Simulation summary

Q: What does PBE0-D3(BJ) give for the gas-phase reaction TaCl5(SMe2) → TaCl5 + Me2S?
A: The Ta-S distance to the leaving ligand in the reactant is 2.734 Å, the total Wiberg-Mayer bond order to the leaving ligand is 0.39, the relaxed force constant of the bond that breaks is 69 N/m, the Bader charge on the leaving ligand in the reactant is 0.15 e and the electronic dissociation energy to unrelaxed fragments is 136 kJ/mol.